cubic MgO (space group Fm-3m, No. 225) (fully relaxed (001)[100] shear deformation) was studied in DFT (r2SCAN), where its strain energy at 21% shear strain equals 191.3 meV/atom, its strain energy at 24.5% shear strain equals 251.2 meV/atom, its strain energy at 26.2% shear strain equals 281.0 meV/atom and its strain energy at 28% shear strain equals 309.6 meV/atom.

Within PBE0-D3(BJ)//ωB97X-D3(BJ), the ionizing collision of an electron with a free IrF molecule yielding Ir + F⁺ + 2e (remark: not checked against measurements; includes a large, rough spin-orbit shift) is found to have a 0 K thermochemical threshold energy of 21.37 eV.

Within optB86b-vdW, a parallel bilayer of WSi2N4 sliding from AbBcBbA BcCaCcB to AbBcBbA CaAbAaC stacking (stacking order: bottom → top, anions: uppercase) (remark: not checked against measurements; sensitive to the choice of valence shells) is found to have a formation energy of a shear domain wall within the FK model of 1.579 eV/nm, a γDW (tensile, Frenkel-Kontorova) of 2.633 eV/nm and a tensile DW width (FK model) of 12.35 nm.

A top Y atom (originally bonded to 8 F) carrying 2 acac (the surface has 2 F fewer) on YF₃(010) surface (surface area of 1.66 nm² per cell) was studied in r²SCAN+rVV10 (remark: a state may be metastable), where its Bader charge of the Y atom equals 2.41 e, its combined Bader charge of the ligands equals -1.47 e, its distance the Y atom is displaced outwards equals 0.15 Å, its shortest yttrium–surface bond length equals 2.28 Å and its number of remaining Y–surface bonds equals 6.

one Al atom adsorbed on 6% biaxially tensile-strained free-standing pristine monolayer 1H-MoS₂ (relaxed adsorbed position, 81 atoms per periodic cell of the sheet) was studied in HSE06+rVV10 on r²SCAN+rVV10 geometries (remark: the spin state depends on the k-mesh), where its top filled electronic level, measured from the vacuum level on the side where the atom sits equals -5.52 eV and its LUMO level, with the atom-side vacuum level as zero equals -5.06 eV.

Within r²SCAN+rVV10, the reaction H* → H(g) (desorption of a radical) at a surface Si atom on H-covered 3C-SiC(001)-2×1 (1.52 nm² cell) (remark: not checked against measurements) is found to have an energy change on desorption of 3.73 eV.

Within DFT (r2SCAN), Cl_i defect in amorphous In-Ga-Zn oxide, cation ratio In:Ga:Zn = 4:2:3 (charge -1, as a chloride ion, with Cl bonded to Zn at 2.62 Å, In at 2.67 Å, Zn at 2.76 Å, In at 2.81 Å, In at 2.97 Å) (remark: a learned potential made the glass) is found to have a harmonic wavenumber of the highest localised defect vibration (host immobilised) of 261 cm⁻¹ and a Bader charge q_Bader of that Cl of -0.70 e.

Within PBE0-D3(BJ), gaseous GaCl2(NCO) is found to have an interatomic distance between the central gallium atom and the chlorine atom of the ligand of 2.104 Å, an interatomic distance between the central gallium atom and the nitrogen atom of the ligand of 1.802 Å, an IAO charge on the central Ga of 0.97 e and a q_Bader(Ga), central atom of 1.70 e.

Cl trapped at a vacancy of Al in Mo3Al (space group Pm-3n) (Cl next to 11 Mo, including the vacancy's formation, Cl taken from HCl with release of H2, removed Al referred to the pure element) was studied in DFT (r2SCAN) (remark: not checked against measurements), where its energy of solution ΔE_sol (ZPE not included) equals 5.55 eV and its ZPE-corrected solution energy equals 5.53 eV.

An In atom (bonded to 5 O at 2.11 to 2.27 Å) in In-Ga-Zn oxide (amorphous, 3:1:1 metal atomic ratio) (quenched sample no. 1, free of defects) was studied in HSE06 on r²SCAN geometries (remark: such values missed their lab check, which had only other elements; a learned potential made the glass), where its C_Q(¹¹⁵In) equals -115 MHz.

the gas-phase electron-impact dissociative ionization e + WFCl₅ → WCl₅⁺ + F + 2e was studied in ωB97M-V//ωB97X-D3(BJ) (remark: not checked against measurements), where its 0 K thermochemical threshold energy equals 12.40 eV.

Within ωB97X-D3(BJ), the pre-reactive complex for the protonolysis reaction TaF₅ + N₂H₄ → Ta(NH₂NH)F₄ + HF in the gas phase (spin multiplicity 1) is found to have a r(H–F) for the bond made in the reaction of 2.38 Å and a Mayer bond index of the H-F bond that the reaction creates of 0.00.

Within r²SCAN with HSE06 band edges, a Br atom occupying a N lattice site in GaN (remark: a further charge may be stable) is found to have a highest stable charge state of 2 e and a lowest stable charge state of 0.00 e.

Within ωB97M-V//PBE0-D3(BJ), the gas-phase reaction HfCp2Br2 → HfCp2Br + Br (remark: not checked against measurements) is found to have a reaction enthalpy for bond cleavage at 298 K of 374.8 kJ/mol, a ΔrG (298 K, 1 bar) of 332 kJ/mol, a ΔrG (500 K, 1 bar) of 302 kJ/mol and a ΔrG (700 K, 1 bar) of 273 kJ/mol.

Within ωB97M-V/SMD//B3LYP-D4, the first transition state for Sc-O bond cleavage by F⁻ in the Sc₂O₃ cluster model Sc(OH)₂(H₂O)-OSc(OH)₂(H₂O) in water (3 further explicit waters, etchant at 1 mol/L, a path on which the metal first binds the new group; at this point: Sc-F forms) is found to have a WBI(Sc–O_leaving) of 0.46, an IAO partial charge of the central Sc of 1.38 e, a net atomic charge of the leaving O from IAO population analysis of -0.84 e and a Wiberg index for the partially formed Sc-F bond of 0.08.

Within PBE0-D3(BJ)/SMD//B3LYP-D4, the conversion of SiF(GeH₃)₃ and H₂O to SiF(OH)(GeH₃)₂ and GeH₄ in an aqueous medium (non-ionized species at 1 mol·L⁻¹ in pure water, solvent not modeled explicitly) (remark: checked against only a few measurements) is found to have a ΔG at 25 °C of -70.5 kJ/mol.

a T-phase (P42/nmc) HfO₂ (001) film with 6 layers of metal ions and vacuum on both sides (indexed using lattice constants 3.6 × 3.6 × 5.2 Å, double-sided O adsorption as peroxo species, +2 O per face per lateral cell of 25 Å²) was studied in r²SCAN+rVV10 (remark: not checked against measurements; it may have no barrier to the lower form; only metastable), where its surface energy γ (mean of both faces, relative to the crystal and free O2 at 0 K) equals 2.13 J/m^2, its E_rel w.r.t. monoclinic P21/c bulk and O₂(g) at 0 K equals 691.3 meV per cation, its ΔE_rxn for bare film + O₂ → surface peroxide, per O added (negative if exothermic) equals 0.283 eV, its energy relative to the most stable structure found for this film equals 24 meV per cation, its absolute vacuum-level difference between the two surfaces equals 1.53 eV and its ΔIP vs. bare film (bulk VBM reference, mean of both surfaces) equals 0.33 eV.

dissociative electron capture by Si(CF₃) in the gas phase to form Si⁻ and CF₃ was studied in r²SCAN-D4//ωB97X-D3(BJ) (remark: not checked against measurements), where its 0 K thermochemical threshold energy equals 1.13 eV.

gaseous CFCl2Br (name: bromodichlorofluoromethane) was studied in PBE0-D3(BJ)//ωB97X-D3(BJ), where its vertical IE equals 10.79 eV.

the gas-phase reaction Al(C2H5)2(CH3O) → Al(C2H5)2 + CH3O was studied in rev-vdW-DF2//PBE0-D3(BJ) (remark: not checked against measurements), where its reaction enthalpy at 298 K equals 457.6 kJ/mol.

A Ru atom occupying a Zr lattice site in ferroelectric orthorhombic ZrO₂ was studied in r²SCAN with HSE06 band edges (remark: a charge may not be stable; the carriers may be the host's own), where its highest stable charge state equals 4 e.

A S atom occupying an O lattice site in monoclinic InGaZnO₄ (space group P2/m, No. 10) (cations ordered, O site, first shell of 2 Ga + 2 Zn with mean distance 1.99 Å, m_tot = 1 μB at q = +3 and 0 μB at q = +2, metastable (not lowest-energy) state at q = +3) was studied in hybrid DFT (HSE06) (remark: one charge is never the lowest (negative U); an unsure charge correction), where its (+2/+3) triple donor level above the valence band equals 0.14 eV and its (+2/+3) triple donor level below the conduction band equals 2.88 eV.

A surface Ga atom (bonded to 3 As, and to O of the adsorbate; 0.5 Å below the adsorbate-free surface's top heavy atom) beside intact adsorbed EtOH on clean GaAs(110) (adsorbed at an areal density of 0.74/nm²) was studied in PBEsol ΔSCF on r²SCAN+rVV10 geometries (remark: its lab check passed, but had no case like this), where its Ga 2p3/2 binding energy shift relative to the substrate peak equals 0.16 eV.

A W atom occupying an Al lattice site in cubic Al₃Sc (space group Pm-3m, No. 221) was studied in LAK + defect scattering theory (remark: not checked against measurements), where its dilute-limit defect resistivity per at.% equals 25.1 μΩ cm per at.%.

a pair of neutral Fe and Tc atoms in vacuum (best candidate found for the electronic ground state) was studied in scalar-relativistic r²SCAN, where its splitting between the two lowest-energy electron configurations found (R = 1 Å) equals 0.21 eV, its splitting between the two lowest-energy electron configurations found (R = 1.1 Å) equals 0.06 eV, its splitting between the two lowest-energy electron configurations found (R = 1.2 Å) equals 0.10 eV, its splitting between the two lowest-energy electron configurations found (R = 1.3 Å) equals 0.06 eV, its splitting between the two lowest-energy electron configurations found (R = 1.4 Å) equals 0.08 eV and its splitting between the two lowest-energy electron configurations found (R = 1.5 Å) equals 0.10 eV.

the two-HF pathway for Si–O cleavage in the Si(OSiH₃)₃-OH model of SiO₂ in aqueous solution (3 additional explicit water molecules, 1 M preassociated etchant, associative pathway) was studied in ωB97M-V/SMD//B3LYP-D4 (remark: this method missed its lab check), where its Gibbs energy of activation at 25 °C taken as the largest increase from the reactants or any preceding minimum equals 65.2 kJ/mol and its decadic logarithm of the Eyring–Polanyi rate per bond in s⁻¹ at 25 °C with the pre-formed etchant complex at 1 mol dm⁻³ equals 1.4.

the gas-phase reaction TeHMe → Te + CH4 was studied in CCSD(T)//PBE0-D3(BJ) (remark: not checked against measurements; spin-orbit coupling is treated only roughly), where its reaction enthalpy at 298 K equals 58.3 kJ/mol.

Within r²SCAN ΔSCF on r²SCAN+rVV10 geometries, an F atom (no bond to the surface; accepting 3 H bonds from N) of reacted XeF2 (split into Xe (with no bond to the surface), F (with no bond to the surface) and F (on Al)) on AlN(0001) with three NH₂ and one NH₃ per four outermost Al atoms, one on each (adsorbed at an areal density of 1.00/nm²) (remark: not checked against measurements; the slab has an unscreened polarization field; other products may be lower) is found to have a F 1s binding energy shift relative to F bonded to Xe in gas-phase XeF₂ of -5.18 eV, an initial-state part of BE(F 1s) − BE(1s of Xe-bonded F in XeF₂ gas) of -4.39 eV and an electronic relaxation part of the fluorine 1s XPS shift, referenced to F attached to Xe in XeF₂ vapour of -0.79 eV.

CNC(CH₂)NC* → CNCNC* + CH₂* on Ni(111) was studied in r²SCAN+rVV10//rev-vdW-DF2 (remark: not checked against measurements), where its surface reaction energy ΔE, each adsorbate in its own cell equals 1.40 eV.

Within harmonic transition-state theory on RPBE//rev-vdW-DF2, SiCl₃CH₃* → SiCl₂CH₃* + Cl* on Mo(110) (remark: the saddle is mainly another motion than the bond's breaking) is found to have a log10 of the reverse rate constant in s⁻¹ at 300 °C, per site at unit coverages of -10.2 and a log10 of the reaction probability per incident gas molecule at 300 °C of -11.2.

NH3 adsorbed on a full inhibitor layer of acetic acid (bound by AcOH → C2H3O2* + ½ H2; 7.6 per nm²) on bare Ru(0001) (1.57 nm² cell, gas at 10 Pa) was studied in transition-state theory on r²SCAN+rVV10 (remark: this method missed its lab check on layers' densities and losses; includes a rearrangement of the surface), where its lg θeq for molecular adsorption at 250 °C, with no reactions considered equals -8.2.

gaseous CH2=NH (name: methanimine) was studied in PBE0-D3(BJ)//ωB97X-D3(BJ), where its vertical IE equals 10.55 eV and its adiabatic ionisation energy equals 9.70 eV.